Crystal	Symmetry	System	Method	Remark	Result
Zr5Sb3As	P63/mcm, no. 193	Pb incorporated on the Sb sublattice, 1 in 12	r²SCAN+SOC	-	density of electronic states g(E) within roughly 0.4 eV on either side of the Fermi level 0.518 states/eV per atom
IrCo2Al4	Cmmm, no. 65	-	HSE06 hybrid DFT	-	elastic-constant Debye temperature T_D 505.2 K
(101) AgBiF4 surface	P4/mmm, no. 123	9.8 Å film	HSE06 hybrid DFT	-	calculated smallest direct gap 4.195 eV
KAgF6	R-3m	(11-20) surface, 7.7 Å film	r2SCAN meta-GGA	-	calculated band gap 1.9 eV
Mg2PbSiP4	I-4, no. 82	-	r2SCAN meta-GGA	-	volume 23 Å³/atom
TiHf2NbTe8	P1, no. 1	Br incorporated on the Te sublattice (site 8 of 8), 1 in 16	rev-vdW-DF2	-	substitutional energy -0.7 eV
Ta2Ru	Cmcm, no. 63	neutral missing Ta atom (next to 6 Ru and 8 Ta), 36-atom cell, Ru-rich	PET-MAD-S 1.6 (machine-learned potential)	-	formation energy 1.8 eV
Na6CdGe2	C2/m	In substituting for Cd, 1 in 4	HSE06 hybrid DFT	-	density of electronic states g(E) within roughly 0.4 eV on either side of the Fermi level 0.181 states/eV per atom
Y2RuIr3Si4	C222, no. 21	Al incorporated on the Si sublattice (site 2 of 3), 1 in 12	r2SCAN meta-GGA	-	lattice parameter a 5.866 Å; unit-cell edge length b 5.877 Å; lattice parameter c 9.665 Å; avg. dopant–NN distance (4 neighbors) 2.480 Å; change in cell volume per atom 0.461 %
ZrNi12	I4/mmm, no. 139	neutral Zr antisite on the Ni site (10-fold site), 26-atom cell	DFT (PBEsol)	-	density of electronic states g(E) within roughly 0.4 eV on either side of the Fermi level 1.482 states/eV per atom; spin polarization near the Fermi level -20.37 %; total spin moment per cell 4.332 Bohr magnetons; highest spin magnetic moment among all atomic sites 0.331 Bohr magnetons
NaBa3TaO6	R-3c, no. 167	Hf incorporated on the Ta sublattice, 1 in 4	PET-OMat-S (machine-learned potential)	-	substitutional energy 0.3 eV
LaRuAsO	P4/nmm, no. 129	-	DFT (PBEsol)	-	volume 18 Å³/atom
InGa3Al2N6	C2	(100) surface, 4.8 Å film	HSE06 hybrid DFT	-	calculated band gap 2.4 eV
(11-20) ordered In0.5Ga0.5P surface	P3m1, no. 156	4.0 Å film	HSE06@PBE	-	valence band maximum below the vacuum level 6.1 eV
NbNi2Al	P4/mmm	-	MACE-MPA-0 (machine-learned potential)	-	B_0 197 GPa
NaGeSbO5	C2/c, no. 15	Sn incorporated on the Ge sublattice, 1 in 6	DFT-LDA	doubtful: it includes the strain energy of another functional's geometry	substitutional energy 1.0 eV
(11-20) ordered CdS0.4Se0.6 surface	R3m, no. 160	4.2 Å film	DFT (PBEsol)	-	E_surf 0.3 J m⁻²
FeCoPt	P-6m2	(11-20) surface, 6.1 Å film	EAM (force field)	-	E_surf 2.2 J m⁻²
wurtzite zinc(II) selenide	-	Zr incorporated on the Zn sublattice, 1 in 24	PBEsol+SOC	doubtful: the moment doesn't fit the electron count, so bands are partly filled on this k-mesh	total spin moment per cell 1.744 Bohr magnetons; highest spin magnetic moment among all atomic sites 0.969 Bohr magnetons; max. abs. orbital moment on a single atom 0.058 Bohr magnetons
InGa6AlSb8	P1, no. 1	neutral missing Sb atom (site 7 of 8), 32-atom cell, from the pure elements	HSE06 hybrid DFT	doubtful: it includes the strain energy of another functional's geometry	formation energy 3.4 eV
(11-20) BaPtZnIn surface	R3m, no. 160	4.5 Å film	HISS+SOC	doubtful: it includes the strain energy of another functional's geometry	E_surf 0.7 J m⁻²
Ru4BeSn7	Cm	close pair	DFT (PBEsol)	-	density of electronic states g(E) within roughly 0.4 eV on either side of the Fermi level 0.616 states/eV per atom
Y6CuSe3S2	C2/m, no. 12	P incorporated on the S sublattice, 1 in 8	DFT (PBEsol)	-	substitutional energy 0.8 eV
(001) W3Cr2 surface	P4/mmm, no. 123	7.6 Å film	HSE06 hybrid DFT	-	density of electronic states g(E) within roughly 0.2 eV on either side of the Fermi level 0.853 states/eV per atom
(001) Co6Cu surface	C2/m, no. 12	22.0 Å film	HSE06 hybrid DFT	doubtful: it includes the strain energy of another functional's geometry	E_surf 2.0 J m⁻²
Bi4Ta2O11	P-1	-	HSE06 hybrid DFT	-	calculated largest spacing between adjacent energy levels near the Fermi level 4.113 eV; calculated occupied-unoccupied gap 4.113 eV
Ba2Nb2O7	Cmc21, no. 36	Hf incorporated on the Nb sublattice (6-fold site), 1 in 8	r2SCAN meta-GGA	-	total spin moment per cell 1 Bohr magnetons; highest spin magnetic moment among all atomic sites 0.494 Bohr magnetons
Ir2PtNiAl4	P4mm, no. 99	Ru incorporated on the Ir sublattice (8-fold site), 1 in 8	r²SCAN+rVV10	-	density of electronic states g(E) within roughly 0.4 eV on either side of the Fermi level 0.290 states/eV per atom
InBiO4	P2/c, no. 13	F incorporated on the O sublattice (next to 2 Bi and 1 In), 1 in 16	r²SCAN+rVV10	-	substitutional energy -1.6 eV
In3P2As	C2	(100) surface, 18.9 Å film	HSE06 hybrid DFT	-	calculated band gap 1.4 eV
Ti5Si	R32, no. 155	neutral missing Si atom, 24-atom cell	DFT (PBEsol)	-	density of electronic states g(E) within roughly 0.4 eV on either side of the Fermi level 1.141 states/eV per atom
4H-niobium diselenide	-	Ag incorporated on the Nb sublattice (site 3 of 3), 1 in 12	rVV10	-	density of electronic states g(E) within roughly 0.4 eV on either side of the Fermi level 0.757 states/eV per atom